{"compound": "ZB GaN containing 4.17% scandium (cation basis)", "system": "zero pressure, one Ga46Sc2N48 SQS", "method": "r²SCAN+rVV10", "remark": "not checked against measurements", "energy difference from the wurtzite phase, E − E_wurtzite [meV per formula unit]": 18.2}
{"compound": "elementary step SiCl2I* + * → SiClI* + Cl* on TaSi2(10-12) with Si termination", "method": "RPBE//rev-vdW-DF2", "remark": "not checked against measurements", "reaction energy E_rxn, non-interacting separate adsorbates [eV]": -0.05}
{"compound": "clean (100)-oriented TiN surface", "system": "reaction [C4H9S]* + Mo(cht)(CO)3 → [C4H9S]Mo(cht)(CO)2* + CO (Mo(cht)(CO)3 = tricarbonyl(cycloheptatriene)molybdenum) at a full inhibitor layer of butanethiol (bound by BuSH → C4H9S* + ½ H2; 5.6 per nm²), surface cell area 1.78 nm²", "method": "optB88-vdW//r²SCAN+rVV10", "remark": "not checked against measurements; from a constrained structure, not a true saddle; its electronic state is in doubt; the reference layer relaxed to a lower form", "transition-state energy relative to the adsorbed state [eV]": 5.46}
{"compound": "silicon carbide", "space_group": "F-43m, No. 216", "system": "(110) antiphase boundary, rigidly shifted along the boundary plane from the ideal structure, periodicity 30 Å", "method": "TASK on r²SCAN geometries", "remark": "not checked against measurements; a shift away from the gap comes only from the repetition; not converged with the faults' spacing", "theoretical BGN [eV]": 0.968, "valence-band offset relative to the perfect crystal (positive when the edge is higher) [eV]": 0.992, "conduction band offset relative to the perfect crystal (positive upward) [eV]": 0.024}
{"compound": "W substituting for Si at the (110) twin boundary in MnP-type NiSi", "system": "1.47 solute atoms per nm²", "method": "DFT (r2SCAN)", "nearest-neighbor W-Si distance (shortest) [Å]": 2.41, "nearest-neighbor W-Ni distance (shortest) [Å]": 2.45, "net Bader charge of the W solute atom [e]": 0.64, "solute-induced expansion normal to the boundary (relative to the clean boundary) [Å]": 0.06}
{"compound": "wurtzite aluminum nitride", "system": "P-for-Al substitution, charge state -2, P relaxed off-center", "method": "hybrid DFT (HSE06)", "interatomic distance from P to each of its 2 nearest N among the neighbours of P and of its original site [Å]": 1.82, "spring constant for stretching between phosphorus and each of the 2 closest nitrogen atoms adjacent to it or to its initial position [eV/Å²]": 10.5, "3rd shortest P–N distance, counting neighbors of P and of its unrelaxed position [Å]": 2.64, "P–N stretching force constant for the 3rd nearest N among the neighbors of P and of its initial site [eV/Å²]": 1.6, "4th shortest P···N contact distance among N atoms adjacent to P or to its initial position [Å]": 2.86, "P–N stretching force constant for the 4th nearest N among the neighbors of P and of its initial site [eV/Å²]": 2.4}
{"compound": "2H-molybdenum(IV) sulfide", "space_group": "P6_3/mmc, No. 194", "system": "Cr-for-Mo substitution, each chemical potential set to the energy per atom of the pure element", "method": "hybrid DFT (HSE06)", "remark": "a hybrid suits this metal reservoir poorly; not checked against measurements", "formation energy with the Fermi level at midgap [eV]": 1.73, "most stable charge state with the Fermi level at midgap [e]": 0.00, "ΔEf(q = 0) with the Fermi energy at the VBM [eV]": 1.73, "ΔEf(q = -1) with the Fermi energy at the VBM [eV]": 2.58}
{"compound": "the reaction IrCl(CO)* → IrCl* + CO* on Ir(111)", "method": "RPBE//rev-vdW-DF2", "activation energy from the adsorbed reactant [eV]": 0.18}
{"compound": "the aqueous reaction HCl + Si(OH)3(NH2) → NH3 + SiCl(OH)3", "system": "undissociated molecules at 1 mol/L in pure water, no explicit solvent", "method": "ωB97M-V/SMD//B3LYP-D4", "remark": "checked against only a few measurements", "ΔrG(25 °C) [kJ/mol]": -34.6, "ΔrE (electronic) [kJ/mol]": -38.4}
{"compound": "hydroxylated α-cristobalite SiO2(101) (single silanols, 4.9 OH/nm²)", "system": "O atom (in C2H8AlHfO3; bonded to H, Al and Hf) of the adsorbed product of the step Hf-O-H* + AlMe3 → Hf-O-AlMe2* + CH4 (earlier: HfCl4 binds at O-H and loses Cl as HCl, then H2O replaces the grafted group's Cl with OH, releasing HCl (three times)), adsorbed at an areal density of 0.61/nm²", "method": "r²SCAN+rVV10", "remark": "the product may have lower forms", "bonded O–H distance [Å]": 0.96, "bonded O–Al distance [Å]": 1.91, "bonded O–Hf distance [Å]": 2.07, "height above the topmost non-hydrogen atom of the adsorbate-free surface [Å]": 2.6}
{"compound": "CH2NH(ads) → CHNH(ads) + H(ads) on the Co(0001) surface", "method": "rev-vdW-DF2", "transition-state C–H bond length for the bond being broken [Å]": 1.54, "abs(ν_imag) at the TS, rigid slab [cm^-1]": 806, "q_ads(TS), net Bader charge [e]": -0.57, "ZPVE correction to the forward barrier height [eV]": -0.11}
{"compound": "antipolar orthorhombic (Pbca) Hf0.5Zr0.5O2 with Gd on 6.25% of the cation sites and compensating vacancies on 1.56% of the O sites", "system": "clamped to the polar phase's (111) plane at -2% biaxial strain, in its own lowest orientation, one quasi-random Hf15Zr15Gd2O63 cell", "method": "DFT (LDA)", "remark": "not checked against measurements", "min(apc, bpc, cpc) [Å]": 4.953, "intermediate pseudo-cubic cell parameter [Å]": 5.010, "longest edge of the pseudocubic cell [Å]": 5.170}
{"compound": "clean (0001) surface of ruthenium", "system": "band of the symmetric Ru-C stretch of CH3 bonded to three Ru (mixed with the skeletal bend at Ru bonded to C and 9 Ru; one mode per cell) at the reacting site before the step Me* + H* → CH4 (earlier: CH4 dissociates at a bond to H), 1.0 nm² surface cell", "method": "r²SCAN+rVV10", "remark": "not checked against measurements", "out-of-plane IR intensity per cell [km/mol]": 0.5}
{"compound": "amorphous InGaZnO_x (In/Ga/Zn molar ratio 1/2/1)", "system": "O atom (bonded to 1 In and 2 Ga; 2.51 Å from the defect) at an O vacancy holding one H (charge +1; as H on metal; the missing O was bonded to 1 In, 1 Ga and 1 Zn; nearest metals Ga at 1.8 Å, In at 2.1 Å, Zn at 2.5 Å, Ga at 2.8 Å and Zn at 3.4 Å)", "method": "HSE06 on r²SCAN geometries", "remark": "such values missed their lab check; a learned potential made the glass", "¹⁷O quadrupole coupling constant (C_Q) [MHz]": 4.53}
{"compound": "bare Cu(111)", "system": "etch step HF(g) → F (on 3 Cu) + H (on 3 Cu) (HF breaking its H-F bond), 0.88 nm² cell", "method": "transition-state theory on RPBE//r²SCAN+rVV10", "remark": "not checked against measurements", "log10 of the rate in s⁻¹ at which a free site reacts over the barrier with the gas at 1 Torr, 25 °C": -13.1, "log10 of the rate in s⁻¹ at which a free site reacts over the barrier with the gas at 1 Torr, 250 °C": -5.8, "log10 of the rate in s⁻¹ at which a free site reacts over the barrier with the gas at 1 Torr, 600 °C": -1.8}
{"compound": "molybdenum", "space_group": "Im-3m, No. 229", "system": "Zr substitutional", "method": "DFT (r2SCAN)", "remark": "the same calculation in PBEsol missed its lab check", "one third of the trace of the isotropic elastic dipole tensor, Tr(P)/3 (positive if the defect expands the lattice) [eV]": 8.1}
{"compound": "beta-WB", "space_group": "Cmcm", "system": "r2SCAN structure, axes c < a < b", "method": "PBEsol + Boltzmann transport with a constant mean free path", "remark": "the same calculation in r2SCAN missed its lab check", "apparent charge-carrier density from the modulus of the mean Hall constant at 295 K [×10²² cm⁻³]": 6.45, "Hall-effect mobility at 295 K per nm of carrier mean free path [cm² V⁻¹ s⁻¹]": 1.38}
{"compound": "atomic N adsorbed on hydroxylated monoclinic HfO2(-111), with 2.3 terminal OH, 2.3 bridging OH and 2.3 H2O per nm²", "system": "areal density of adsorbates: 0.76 nm⁻²", "method": "RPBE-D3//r²SCAN+rVV10", "remark": "not checked against measurements; at best metastable, as a reacted form is lower in r2SCAN+rVV10; a bond of the surface opens", "energy of adsorption, negative when adsorption is favorable [eV]": -1.67, "adsorption energy per half N2 molecule consumed, free N2 as reference [eV]": 3.39}
{"compound": "boron arsenide", "space_group": "F-43m, No. 216", "system": "non-dissociated 60° dislocation, Burgers vector 1/2⟨110⟩, line along ⟨110⟩, glide plane (111), core structure: glide set, with a 5/7 ring and a single period, dipole array with cores 17 Å apart", "method": "DFT (r2SCAN)", "remark": "not checked against measurements; the cell has little or no gap, so it may not be converged", "minimum B-As bond length in the As core [Å]": 1.99, "largest B–As bond distance at the As core [Å]": 2.39, "d(As-As) at the As core [Å]": 2.44}
{"compound": "hydroxylated alpha-phase Al2O3 (0001) with 15.3 × 10¹⁴ bridging OH groups per cm²", "system": "surface O atom (bonded to 2 Al, and to Al of the adsorbate; accepting an H bond from O; level with the adsorbate-free surface's top heavy atom; one of 2 alike) beside the adsorbed product of the step O-H* + O-AlEt2* → (O)2AlEt* + C2H6 (earlier: AlEt3 monomer binds at O-H and loses Et as C2H6), adsorbed at an areal density of 0.73/nm²", "method": "PBEsol ΔSCF on r²SCAN+rVV10 geometries", "remark": "its lab check passed, but had no case like this; the product may have lower forms", "BE(O 1s) relative to E_vac of the surface prior to adsorption (single-line experimental calibration) [eV]": 534.02, "O 1s BE shift from the substrate signal [eV]": -0.32}
{"compound": "gas-phase reaction SeI2 + NH3 → SeI(NH2) + HI", "method": "ωB97M(2)//PBE0-D3(BJ)", "remark": "not checked against measurements", "ΔH(298 K) of reaction [kJ/mol]": 64.3}
{"compound": "a-InGaZnO (In:Ga:Zn = 1:3:2) with one O atom replaced by N", "system": "where the host O had bonds of 1.87 Å to Ga and 2.07 and 2.07 Å to In, Fermi level at the bottom of the conduction band, with respect to 1/2 N2 and 1/2 O2", "method": "hybrid DFT (HSE06)", "remark": "a learned potential made the glass; not checked against measurements, and a related check on crystals missed; a single hole may be bound too weakly; one site in one model", "ΔEf (charge 0) [eV]": 4.62}
{"compound": "methylated silica glass (SiCOH) with equal numbers of methyl groups and Si atoms (simulation cell Si22C22O33H66)", "system": "one H2O molecule, saddle-point configuration at one amorphous cell's bottleneck, nearest atom 1.71 Å from the bottleneck center in the gas-free matrix, minimum penetrant–matrix distance H–O 1.87 Å", "method": "r²SCAN+rVV10", "remark": "the glass is a bond-switching model; a lower path may be missing", "sum of the net Bader charges of the molecule's atoms [e]": -0.03, "internuclear distance of the longest bond in the molecule [Å]": 0.971, "greatest distance moved by any atom of the glass [Å]": 1.02, "energy cost of deforming the glass [eV]": 0.26}
{"compound": "wurtzite-structure ZnO with 16.7% of its cation sites occupied by Mg", "system": "(0001) layer biaxially strained by +2%, one Zn40Mg8O48 quasirandom cell, no configurational averaging", "method": "DFT (LDA)", "remark": "not checked against measurements", "ε⊥^S (static, E ⊥ c)": 8.67, "ε33^S (static)": 9.79}